Bi2Ta3Nb3S12 in P-62m, temperature: 300 by HSE06 (remark: k-mesh untested) → lattice thermal conductivity in its best direction at 300 K by the Boltzmann equation in HSE06 11.00 W/(m K), mean lattice thermal conductivity with one isotope of each element at 300 K by the Boltzmann equation in HSE06 8.29 W/(m K), lattice thermal conductivity along a at 300 K by the Boltzmann equation in HSE06 11.00 W/(m K), lattice thermal conductivity along b at 300 K by the Boltzmann equation in HSE06 11.00 W/(m K), lattice thermal conductivity along c at 300 K by the Boltzmann equation in HSE06 2.67 W/(m K)
BeGa2O4 in Pnma, No. 62 by HSE06 → lattice thermal conductivity in its best direction at 300 K by the Boltzmann equation in HSE06 13.41 W/(m K)
Ga2Te5 in I4/m, No. 87, temperature: 300 by HSE06+D3 → lattice thermal conductivity in its best direction at 300 K by the Boltzmann equation in HSE06 3.80 W/(m K), mean lattice thermal conductivity with one isotope of each element at 300 K by the Boltzmann equation in HSE06 3.24 W/(m K), share of the heat-carrying phonons' scattering that is by four-phonon collisions at 300 K by the Boltzmann equation in HSE06 7.6 %, free path beyond which half of the heat is carried at 300 K by the Boltzmann equation in HSE06 50.8 nm, lattice thermal conductivity along a at 300 K by the Boltzmann equation in HSE06 2.88 W/(m K), lattice thermal conductivity along b at 300 K by the Boltzmann equation in HSE06 2.88 W/(m K)
Tl2Sr2O5 in Cmc21, No. 36 by HSE06 → lattice thermal conductivity in its best direction at 300 K by the Boltzmann equation in HSE06 2.16 W/(m K)
Sc2RuGe in F-43m, No. 216, temperature: 300 by HSE06 → lattice thermal conductivity in its best direction at 300 K by the Boltzmann equation in HSE06 1.75 W/(m K), mean lattice thermal conductivity with one isotope of each element at 300 K by the Boltzmann equation in HSE06 1.76 W/(m K), share of the heat-carrying phonons' scattering that is by four-phonon collisions at 300 K by the Boltzmann equation in HSE06 7.3 %, free path beyond which half of the heat is carried at 300 K by the Boltzmann equation in HSE06 1.7 nm, lattice thermal conductivity along a at 300 K by the Boltzmann equation in HSE06 1.75 W/(m K), lattice thermal conductivity along b at 300 K by the Boltzmann equation in HSE06 1.75 W/(m K)
GePS in Pnma, No. 62, temperature: 300 by HSE06 → lattice thermal conductivity in its best direction at 300 K by the Boltzmann equation in HSE06 24.57 W/(m K), mean lattice thermal conductivity with one isotope of each element at 300 K by the Boltzmann equation in HSE06 11.89 W/(m K), share of the heat-carrying phonons' scattering that is by four-phonon collisions at 300 K by the Boltzmann equation in HSE06 9.4 %, free path beyond which half of the heat is carried at 300 K by the Boltzmann equation in HSE06 56.2 nm, lattice thermal conductivity along a at 300 K by the Boltzmann equation in HSE06 2.84 W/(m K), lattice thermal conductivity along b at 300 K by the Boltzmann equation in HSE06 24.57 W/(m K)
β-HfMo2O8 in C2/c by HSE06 → lattice thermal conductivity in its best direction at 300 K by the Boltzmann equation in HSE06 3.03 W/(m K)
Al2TiO5 in Cc, No. 9, temperature: 300 by HSE06 → lattice thermal conductivity in its best direction at 300 K by the Boltzmann equation in HSE06 11.57 W/(m K), mean lattice thermal conductivity with one isotope of each element at 300 K by the Boltzmann equation in HSE06 11.13 W/(m K), share of the heat-carrying phonons' scattering that is by four-phonon collisions at 300 K by the Boltzmann equation in HSE06 5.2 %, free path beyond which half of the heat is carried at 300 K by the Boltzmann equation in HSE06 45.3 nm, lattice thermal conductivity along a at 300 K by the Boltzmann equation in HSE06 10.77 W/(m K), lattice thermal conductivity along b at 300 K by the Boltzmann equation in HSE06 11.23 W/(m K) [measured: Al2TiO5 (Cmcm): thermal conductivity 2 W/(m K)]
ZnGa2SnN4 in I-42m, No. 121, temperature: 300 by HSE06 → lattice thermal conductivity in its best direction at 300 K by the Boltzmann equation in HSE06 76.35 W/(m K), mean lattice thermal conductivity with one isotope of each element at 300 K by the Boltzmann equation in HSE06 88.81 W/(m K), share of the heat-carrying phonons' scattering that is by four-phonon collisions at 300 K by the Boltzmann equation in HSE06 3.9 %, free path beyond which half of the heat is carried at 300 K by the Boltzmann equation in HSE06 266.6 nm, lattice thermal conductivity along a at 300 K by the Boltzmann equation in HSE06 76.35 W/(m K), lattice thermal conductivity along b at 300 K by the Boltzmann equation in HSE06 76.35 W/(m K)
K3Ba4AgZr4Nb4O24 in P-43m, No. 215, temperature: 300 by HSE06 → lattice thermal conductivity in its best direction at 300 K by the Boltzmann equation in HSE06 4.05 W/(m K), mean lattice thermal conductivity with one isotope of each element at 300 K by the Boltzmann equation in HSE06 4.07 W/(m K), share of the heat-carrying phonons' scattering that is by four-phonon collisions at 300 K by the Boltzmann equation in HSE06 16.6 %, free path beyond which half of the heat is carried at 300 K by the Boltzmann equation in HSE06 4.0 nm, lattice thermal conductivity along a at 300 K by the Boltzmann equation in HSE06 4.05 W/(m K), lattice thermal conductivity along b at 300 K by the Boltzmann equation in HSE06 4.05 W/(m K)
NaTa3Ir3CuSnGeSb2 in R3m, No. 160, temperature: 300 by HSE06 → lattice thermal conductivity in its best direction at 300 K by the Boltzmann equation in HSE06 10.26 W/(m K), mean lattice thermal conductivity with one isotope of each element at 300 K by the Boltzmann equation in HSE06 7.80 W/(m K), share of the heat-carrying phonons' scattering that is by four-phonon collisions at 300 K by the Boltzmann equation in HSE06 4.1 %, free path beyond which half of the heat is carried at 300 K by the Boltzmann equation in HSE06 36.0 nm, lattice thermal conductivity along a at 300 K by the Boltzmann equation in HSE06 10.26 W/(m K), lattice thermal conductivity along b at 300 K by the Boltzmann equation in HSE06 10.26 W/(m K)
MgHgSi2As4 in I-4, No. 82, temperature: 300, grain: 50 by HSE06 → lattice thermal conductivity in its best direction at 300 K by the Boltzmann equation in HSE06 4.65 W/(m K), mean lattice thermal conductivity with one isotope of each element at 300 K by the Boltzmann equation in HSE06 4.52 W/(m K), share of the heat-carrying phonons' scattering that is by four-phonon collisions at 300 K by the Boltzmann equation in HSE06 20.3 %, free path beyond which half of the heat is carried at 300 K by the Boltzmann equation in HSE06 172.0 nm, lattice thermal conductivity along a at 300 K by the Boltzmann equation in HSE06 4.65 W/(m K), lattice thermal conductivity along b at 300 K by the Boltzmann equation in HSE06 4.65 W/(m K)
4H-SiC, temperature: 300 by HSE06 → lattice thermal conductivity in its best direction at 300 K by the Boltzmann equation in HSE06 468.54 W/(m K), mean lattice thermal conductivity with one isotope of each element at 300 K by the Boltzmann equation in HSE06 495.50 W/(m K), share of the heat-carrying phonons' scattering that is by four-phonon collisions at 300 K by the Boltzmann equation in HSE06 1.1 %, free path beyond which half of the heat is carried at 300 K by the Boltzmann equation in HSE06 821.4 nm, lattice thermal conductivity along a at 300 K by the Boltzmann equation in HSE06 468.54 W/(m K), lattice thermal conductivity along b at 300 K by the Boltzmann equation in HSE06 468.54 W/(m K) [measured: thermal conductivity 471 W/(m K) (4H, single crystal, in the basal plane, 300 K, semi-insulating)]
PtSiS in P213, temperature: 300 by HSE06 → lattice thermal conductivity in its best direction at 300 K by the Boltzmann equation in HSE06 46.90 W/(m K), mean lattice thermal conductivity with one isotope of each element at 300 K by the Boltzmann equation in HSE06 48.28 W/(m K), share of the heat-carrying phonons' scattering that is by four-phonon collisions at 300 K by the Boltzmann equation in HSE06 3.1 %, free path beyond which half of the heat is carried at 300 K by the Boltzmann equation in HSE06 262.2 nm, lattice thermal conductivity along a at 300 K by the Boltzmann equation in HSE06 46.90 W/(m K), lattice thermal conductivity along b at 300 K by the Boltzmann equation in HSE06 46.90 W/(m K)
CuZnF4 in C2/m, No. 12, temperature: 300 by HSE06 (remark: without scattering by spins) → lattice thermal conductivity in its best direction at 300 K by the Boltzmann equation in HSE06 6.85 W/(m K), mean lattice thermal conductivity with one isotope of each element at 300 K by the Boltzmann equation in HSE06 5.54 W/(m K), lattice thermal conductivity along a at 300 K by the Boltzmann equation in HSE06 5.26 W/(m K), lattice thermal conductivity along b at 300 K by the Boltzmann equation in HSE06 5.81 W/(m K), lattice thermal conductivity along c at 300 K by the Boltzmann equation in HSE06 5.19 W/(m K)
t-LaVO4 by HSE06 → lattice thermal conductivity in its best direction at 300 K by the Boltzmann equation in HSE06 10.13 W/(m K)